Calculated properties

With B3LYP-D4/C-PCM, we obtain for the first intermediate in the aqueous cleavage of the Si-Ge bond of Si(GeH3)2(OH)-GeH3 (a cluster model of SiGe) by HF2⁻ with NH4⁺ (3 further explicit waters, etchant at 1 mol/L, its parts already together, associative path; at this point: adduct) a Si(central)–Ge(leaving) bond length of 2.583 Å, a length of the new Si-F bond of 1.795 Å and a bond angle between the newly attached and departing groups of 179 deg.